Task: estimate the vdW-DF result for HfSSe in P3m1 (+0.5% biaxial strain in the (0001) plane) (remark: without LO-TO splitting).
Answer: highest Γ-point phonon frequency 287 cm^-1

Task: estimate the LAK result for intermetallic Ag3AuCu2Sn2 in Amm2 (at a pressure of 20 GPa).
Answer: average DOS within approximately ±0.2 eV of the Fermi level 0.241 states/eV per atom